Calculated properties

r2SCAN+rVV10 run on cubic In8As7P (F-43m) finished: formation energy from the elements = -0.36 eV/atom
GGA-PBEsol run on Mo3Tc4Ge (Im-3m) finished: formation energy from the elements = 0.01 eV/atom
r²SCAN run on NiHf6N4 (Cmcm) finished: formation energy from the elements = -1.53 eV/atom
r²SCAN run on rhombohedral TaLi2SbO6 (R3) finished: formation energy from the elements = -2.39 eV/atom
r²SCAN run on trigonal Rb4Cs14O7 (P-3) finished: formation energy from the elements = -0.91 eV/atom
r2SCAN+rVV10 run on Pd4Cu3H3 (I4mm) finished: formation energy from the elements = -0.08 eV/atom
r2SCAN+rVV10 run on Ac2PbSe (P4/mmm) finished: formation energy from the elements = -1.49 eV/atom
r2SCAN+rVV10 run on rhombohedral Mo3W4Te6S8 (R3) finished: formation energy from the elements = -0.61 eV/atom
r2SCAN+U run on triclinic TiZrCu4Gd4La4O20 (P-1) finished: formation energy from the elements = -3.08 eV/atom
r²SCAN run on chalcopyrite zinc silicon diarsenide finished: formation energy from the elements = -0.28 eV/atom; vs observed: formation enthalpy -92.9 kJ/mol
r2SCAN+U run on Cs2CdTiO4 (Pca21) finished: formation energy from the elements = -2.27 eV/atom
r²SCAN run on rhombohedral NiLaO (R-3m) finished: formation energy from the elements = -2.02 eV/atom
r²SCAN run on orthorhombic ZnHgAsCl (Pna2_1) finished: formation energy from the elements = -0.58 eV/atom
HSE run on monoclinic TaAlZn2N4 (Pm) finished: formation energy from the elements = -0.67 eV/atom
r²SCAN run on fcc elemental gallium finished: formation energy from the elements = 0.14 eV/atom
r²SCAN run on hexagonal Ta5CN4 (P-6m2) finished: formation energy from the elements = -1.14 eV/atom
r2SCAN+rVV10 run on monoclinic Bi2Ac (C2/m) finished: formation energy from the elements = -0.86 eV/atom
r²SCAN run on tetragonal SnMg2GeSb4 (I-4) finished: formation energy from the elements = -0.17 eV/atom
r²SCAN run on tetragonal NbTi3Hf2N6 (P4/mmm) finished: formation energy from the elements = -1.77 eV/atom
r2SCAN+rVV10 run on monoclinic CdAg2SiTe3S (Cm) finished: formation energy from the elements = -0.26 eV/atom
r²SCAN run on tetragonal Y2Ba4NaB8O18Cl3 (P4_2nm) finished: formation energy from the elements = -2.93 eV/atom
GGA-PBEsol run on Zr2H (Pn-3m) finished: formation energy from the elements = -0.30 eV/atom
r²SCAN run on orthorhombic perovskite sodium metaantimonate finished: formation energy from the elements = -1.74 eV/atom
r²SCAN run on Hf4NbN5 (I4/m) finished: formation energy from the elements = -1.75 eV/atom